HSE06 on r2SCAN+rVV10 geometries run on periodic anatase TiO₂/GeO₂ (001) heterostructure, 2/1 cation-layer stacking, stress-free (remark: not checked against measurements) finished: energy relative to 0.667 anatase TiO2 + 0.333 rutile GeO2 = 114.6 meV per formula unit